Computed values

Bi$_{2}$Pd intermetallic in Pa$\bar{3}$, #205, lead substitutional on bismuth, 1 in 16 by r2SCAN → density of states within about 0.4 eV of the Fermi level 0.466 states/eV per atom
Mg3Zn8Al in R3m, Ga substituting for Al, 1 in 4 by r2SCAN+SOC (remark: doubtful) → density of states within about 0.4 eV of the Fermi level 0.247 states/eV per atom
Au2Ag3 in C2/m, neutral Ag vacancy (site 2 of 2), 30-atom cell by HSE06 → density of states within about 0.4 eV of the Fermi level 0.215 states/eV per atom
titanium platinum oxide Ti$_{3}$PtO in I4/mcm, #140 by r2SCAN → density of states within about 0.4 eV of the Fermi level 0.898 states/eV per atom
MgPt5Pd2 in C2/m, In substituting for Pd, 1 in 8 by HSE12s → density of states within about 0.4 eV of the Fermi level 0.600 states/eV per atom
fcc Au, substitutional tungsten dopant, 1 in 27 by HLE17 → density of states within about 0.4 eV of the Fermi level 0.439 states/eV per atom
hafnium ruthenium iron carbide HfRu$_{2}$FeC in P2/m, #10, zirconium substitutional on hafnium, 1 in 6 by r2SCAN → density of states within about 0.4 eV of the Fermi level 0.429 states/eV per atom
ordered Hf$_{0.625}$Ti$_{0.375}$C in Cm, #8, chlorine substitutional on carbon (site 4 of 8), 1 in 24 by r2SCAN-L → density of states within about 0.4 eV of the Fermi level 0.170 states/eV per atom
Cu$_{2}$SiSe$_{3}$ in Imm2, #44, antimony substitutional on selenium (next to 3 Cu and 1 Si), 1 in 15 by r2SCAN+SOC → density of states within about 0.4 eV of the Fermi level 0.186 states/eV per atom
Mo2AlC in R3m, Mn substituting for Mo (site 2 of 2), 1 in 14 by r2SCAN → density of states within about 0.4 eV of the Fermi level 0.526 states/eV per atom, spin polarisation near the Fermi level -1.51 %, net spin moment of the cell 3.578 μB, largest spin moment on one atom 3.085 μB
D019 MoCo$_{3}$, bismuth substitutional on cobalt, 1 in 18 by HSE06 → density of states within about 0.4 eV of the Fermi level 0.459 states/eV per atom, spin polarisation near the Fermi level 2.42 %, net spin moment of the cell 32.17 μB, largest spin moment on one atom 1.995 μB
Ba2Ag4SbAs3 in C222, Ge substituting for As (5-fold site), 1 in 9 by HSE06 → density of states within about 0.4 eV of the Fermi level 0.277 states/eV per atom
Pt$_{2}$CuAl intermetallic in P4/mmm, #123, zinc substitutional on aluminum, 1 in 8 by HSE06 → density of states within about 0.4 eV of the Fermi level 0.177 states/eV per atom
Cr3Si-type Nb$_{3}$Al by HISS → density of states within about 0.4 eV of the Fermi level 0.985 states/eV per atom
Nb$_{2}$W$_{2}$CN$_{3}$ in P3m1, #156 by r2SCAN → density of states within about 0.4 eV of the Fermi level 0.258 states/eV per atom
Zr$_{3}$GeSi in C2/m, #12, tin substitutional on silicon, 1 in 6 by HSE06 → density of states within about 0.4 eV of the Fermi level 0.587 states/eV per atom
YPt$_{2}$Pd$_{3}$ intermetallic in C2/m, #12, zinc substitutional on platinum (next to 6 Pd and 6 Pt), 1 in 12 by r2SCAN → density of states within about 0.4 eV of the Fermi level 0.707 states/eV per atom
molybdenum platinum silicide MoPt$_{2}$Si$_{3}$ in Pmc2$_{1}$, #26, manganese substitutional on platinum (5-fold site), 25% Mn by r2SCAN → density of states within about 0.4 eV of the Fermi level 0.259 states/eV per atom, spin polarisation near the Fermi level -22.77 %, net spin moment of the cell 2.902 μB, largest spin moment on one atom 3.032 μB
lanthanum cobalt telluride La$_{6}$CoTe$_{2}$ in P31m, #157, barium substitutional on lanthanum (13-fold site), 1 in 18 by HSE06 → density of states within about 0.4 eV of the Fermi level 0.824 states/eV per atom
MoPt$_{4}$Ni$_{3}$ intermetallic in C2/m, #12 by HSEsol → density of states within about 0.4 eV of the Fermi level 0.365 states/eV per atom, spin polarisation near the Fermi level -3.66 %, largest spin moment on one atom 1.325 μB
Hf5C4O in C2/m, P substituting for C (site 1 of 2), 1 in 12 by r2SCAN → density of states within about 0.4 eV of the Fermi level 0.212 states/eV per atom
Y$_{2}$ZrPd$_{9}$ intermetallic in P4/mmm, #123, neutral native yttrium interstitial, 24-atom cell by PBEsol → density of states within about 0.4 eV of the Fermi level 0.189 states/eV per atom
magnesium vanadium oxide MgV$_{2}$O$_{4}$ in P3m1, #156, titanium substitutional on vanadium (site 6 of 6), 1 in 12 by r2SCAN+SOC → density of states within about 0.4 eV of the Fermi level 0.364 states/eV per atom, net spin moment of the cell 22.98 μB, largest spin moment on one atom 2.039 μB, largest orbital moment on one atom, in size 0.036 μB
Sr$_{3}$Pt intermetallic in P312, #149 by optB88-vdW → density of states within about 0.4 eV of the Fermi level 0.469 states/eV per atom
Ti$_{4}$Nb$_{3}$Pd intermetallic in Pmmm, #47, neutral niobium vacancy (14-fold site), 32-atom cell by HSE06 → density of states within about 0.4 eV of the Fermi level 1.076 states/eV per atom
Y2Ni4CuP3 in P-4m2, neutral Y-on-Cu antisite, 40-atom cell by TASK → density of states within about 0.4 eV of the Fermi level 0.451 states/eV per atom
tantalum vanadium carbide TaV$_{5}$C$_{6}$ in C2/m, #12 by HSE06 → density of states within about 0.4 eV of the Fermi level 0.409 states/eV per atom
ordered Zr$_{0.25}$Ti$_{0.75}$V$_{2}$ in P3m1, #156, hafnium substitutional on vanadium (site 1 of 4), 1 in 24 by r2SCAN+rVV10 → density of states within about 0.4 eV of the Fermi level 1.707 states/eV per atom
hexagonal Fe$_6$UGe$_6$ in P6/mmm by HSE06 → density of states within about 0.4 eV of the Fermi level 0.307 states/eV per atom, spin polarisation near the Fermi level -8.18 %, largest spin moment on one atom 2.932 μB
scandium rhodium copper boride (Sc2Rh5CuB2) in P4/mbm, C-on-B substitution (CB), sublattice concentration 1/8 by HSE06 → density of states within about 0.4 eV of the Fermi level 0.324 states/eV per atom
MgRuFeP2 in I-4m2, neutral Fe-on-Mg antisite, 25-atom cell by PBEsol → density of states within about 0.4 eV of the Fermi level 0.591 states/eV per atom, spin polarisation near the Fermi level -10.14 %, net spin moment of the cell 3.868 μB, largest spin moment on one atom 3.150 μB
Cu$_{3}$AsS$_{4}$ in I$\bar{4}$2m, #121, bromine substitutional on sulfur, 1 in 16 by r2SCAN+SOC → density of states within about 0.4 eV of the Fermi level 0.338 states/eV per atom